Calculated properties

Ru thermal ALD on the Ru(10$\bar{1}$1) surface with sequential Ru(DMPD)2, O$_{2}$ and H$_{2}$ pulses, doses: 10 Pa for 2 s then 100 Pa for 10 s then 100 Pa for 10 s, with 5 s purges, dmpd: 2,4-dimethylpentadienyl / a mean-field microkinetic model on RPBE//rev-vdW-DF2 (worse than guessing on published processes) (remark: this model missed its lab check; the model has no sink for the precursor's carbon, so any that stays limits growth; saturation is unsure, as dense layers rebuild the surface; no growth of Ru; that may be false, as this functional puts deposition too far uphill) / net Ru atom uptake per ALD cycle at 100 °C: 0.00 atoms/nm² / net Ru atom uptake per ALD cycle at 200 °C: 0.00 atoms/nm²